First-principles data

Within r²SCAN+rVV10 on rev-vdW-DF2 geometries, an ordered monolayer of the carboxylic acid C5H10O2 (R-COOH → RCOO* + ½ H2, R = butyl) on unfunctionalized RuAl(110) (molecules packed at 3.99 per nm², 1 to a cell) (remark: this kind of calculation missed its lab check; r2SCAN+rVV10's magnetism here may be an artefact; such changes were mostly too negative) is found to have a change in work function on coating of -1.11 eV.